DFT results

## Ti8O13 (R-3)
r2SCAN+U results
closest Ti–O contact distance: 1.89 Å

## rock-salt titanium nitride (Fm-3m)
r²SCAN results
closest Ti–N contact distance: 2.12 Å

## SrBON (P21/c)
r²SCAN results
closest B–O contact distance: 1.40 Å
closest B–N contact distance: 1.45 Å
closest Sr–O contact distance: 2.44 Å

## ErCrTeO6 (P-31c)
r2SCAN+U results
closest Te–O contact distance: 1.93 Å
closest Cr–O contact distance: 1.99 Å
closest Er–O contact distance: 2.27 Å

## RbInTe2 (I4/mcm)
r2SCAN+rVV10 results
closest In–Te contact distance: 2.83 Å
shortest Rb–Rb distance: 3.69 Å

## Na5AuP2 (P63/mmc)
r²SCAN results
closest Au–P contact distance: 2.36 Å
closest Na–P contact distance: 2.86 Å
closest Na–Au contact distance: 2.88 Å

## silver tetraiodozincate (Ag2ZnI4) (Pmn21)
r2SCAN+rVV10 results
closest Zn–I contact distance: 2.61 Å
closest Ag–I contact distance: 2.81 Å

## RbLuSe2 (R-3m)
r2SCAN+rVV10 results
closest Lu–Se contact distance: 2.83 Å
closest Rb–Se contact distance: 3.38 Å

## Ag6MgF12 (R-3)
r²SCAN results
closest Mg–F contact distance: 1.99 Å
closest Ag–F contact distance: 2.16 Å

## Ag2HgGeS4 (I-42m)
r²SCAN results
closest Ge–S contact distance: 2.24 Å
closest Ag–S contact distance: 2.54 Å
closest Hg–S contact distance: 2.59 Å

## Ag2HgGeTe3Se (Cm)
r2SCAN+rVV10 results
closest Ge–Se contact distance: 2.37 Å
closest Ag–Se contact distance: 2.59 Å
closest Ge–Te contact distance: 2.62 Å
closest Hg–Te contact distance: 2.81 Å

## Sm(SeO3)Cl (Pnma)
r²SCAN results
closest Se–O contact distance: 1.67 Å
closest Sm–O contact distance: 2.27 Å
closest Sm–Cl contact distance: 2.79 Å

## ScInO3 (Pnma)
r²SCAN results
closest Sc–O contact distance: 2.05 Å
closest In–O contact distance: 2.10 Å

## La3Re2O9 (P-1)
r²SCAN results
closest Re–O contact distance: 1.90 Å
closest La–O contact distance: 2.40 Å

## uranium(IV) silicate (USiO4) (I41/amd)
r2SCAN+U results
closest Si–O contact distance: 1.64 Å
closest U–O contact distance: 2.30 Å

## Ti2Fe4Al3 (P-3m1)
r²SCAN results
shortest Fe–Fe distance: 2.36 Å
closest Ti–Fe contact distance: 2.42 Å
closest Fe–Al contact distance: 2.44 Å

## ramsdellite manganese dioxide (Pnma)
r2SCAN+U results
closest Mn–O contact distance: 1.88 Å

## ZnNiCr4Se8 (F-43m)
r²SCAN results
closest Ni–Se contact distance: 2.40 Å
closest Zn–Se contact distance: 2.44 Å
closest Cr–Se contact distance: 2.53 Å

## Sr2YFe3O8 (P4/mmm)
r2SCAN+U results
closest Fe–O contact distance: 1.84 Å
closest Y–O contact distance: 2.38 Å
closest Sr–O contact distance: 2.63 Å

## LiNb13O33 (C2/m)
r²SCAN results
closest Nb–O contact distance: 1.76 Å
closest Li–O contact distance: 2.50 Å

## Sr4RhNbO8 (Cmmm)
r²SCAN results
closest Nb–O contact distance: 1.94 Å
closest Rh–O contact distance: 1.99 Å
closest Sr–O contact distance: 2.39 Å

## Bi2OSe2 (Cmc21)
r2SCAN+rVV10 results
closest Bi–O contact distance: 2.19 Å
closest Bi–Se contact distance: 2.81 Å

## Co5GaS8 (F-43m)
r²SCAN results
closest Co–S contact distance: 2.24 Å
closest Ga–S contact distance: 2.29 Å

## melilite-type Y2Be2GeO7
r²SCAN results
closest Be–O contact distance: 1.56 Å
closest Ge–O contact distance: 1.74 Å
closest Y–O contact distance: 2.25 Å